Within PBE+D3(BJ), a 2D sheet of InTe (bilayer, one layer rotated by 180°, Te directly above In) is found to have an ionization potential of 5.05 eV.
PdAuBi8 in C222, no. 21 was studied in PBE (remark: doubtful: it includes the strain energy of another functional's geometry), where its energy of formation equals -0.03 eV per atom.
ScInN2 in P3m1, no. 156 ((4+4) SL) was studied in PBEsol (remark: doubtful), where its hole mass (harmonic mean over directions) equals 1.265 m_e.
Within PBE, Y2Al2SiGe in C2/m, no. 12 ((2+2) SL) is found to have a calculated band gap of 0.00 eV.